{"formula": "gallium tin antimonide (GaSnSb)", "sg": "P-3m1", "case": "-1.5% axial strain in the [1-100] direction", "xc": "OFR2", "volume per atom [Å^3/atom]": 30.4}
{"formula": "CuZn2GaTe4", "sg": "I-42m", "case": "+0.8% biaxial strain in the (100) plane", "xc": "AM05", "volume per atom [Å^3/atom]": 27.8}
{"formula": "intermetallic IrPt3", "sg": "Cmmm", "xc": "vdW-DF3-opt2", "volume per atom [Å^3/atom]": 15.1}
{"formula": "zinc indium tin antimonide (ZnIn2SnSb4)", "sg": "I-42m", "xc": "DFT (LDA)", "volume per atom [Å^3/atom]": 31.9}